crystal; case; functional; remark; result
Cl-covered Si(001)-2×1; "reaction GeH4(g) + Cl* → H* + GeH3Cl(g) (exchange with a surface group; the two bonds swap partners) at a surface Si atom, 2.36 nm² cell"; r2SCAN+rVV10; not checked against measurements; "activation barrier (from the adsorbed state) 1.62 eV; transition-state energy (relative to the separated reactants) 1.51 eV; reverse barrier (from the adsorbed products) 1.25 eV; overall barrier (largest rise from any state to a later one, desorption included) 1.62 eV"
a-SiO₂ slab carrying 1.4 free OH per nm² of surface; etch step (*O)3Si(OH) + HF(g) → (*O)2SiF(OH) + *OH (HF breaking the Si-O back bond), scission of the 1.64 Å bond at the Si with starting Si-O bonds of 1.62, 1.64, 1.64 and 1.66 Å, in-plane cell area 1.45 nm²; RPBE//r2SCAN+rVV10; "r2SCAN+rVV10 missed its lab check on barriers; a lower adsorbed state, with the proton already passed, may exist; one patch of a glass that a learned potential made; one site of one small amorphous model; the surface is metastable, as it has a lower form"; activation barrier (from the adsorbed state) 1.28 eV